Calculated properties

tetragonal AlInCu2Pt2Hf2 in P-4m2, No. 115 by DFT (r2SCAN) => Hf 5d PDOS at EF (states/eV/Hf atom) 0.68, Pt 5d PDOS at EF (states/eV/Pt atom) 0.21, Cu 3d PDOS at EF (states/eV/Cu atom) 0.14, In 5s PDOS at EF (states/eV/In atom) 0.014, In 5p PDOS at EF (states/eV/In atom) 0.20, Al 3p PDOS at EF (states/eV/Al atom) 0.29
TiNbAuAl in Pmmm by DFT (r2SCAN) => single-crystal elastic constant C11 179 GPa, single-crystal elastic constant C12 118 GPa, single-crystal elastic constant C13 149 GPa, single-crystal elastic constant C22 188 GPa, single-crystal elastic constant C23 153 GPa, single-crystal elastic constant C33 198 GPa
tetragonal CuLa2 in I4/mmm, No. 139 by DFT (r2SCAN) => μ_La 0.24 μB
FeAlTiO5 in Cmc21 by r2SCAN+U => bulk modulus B0 201 GPa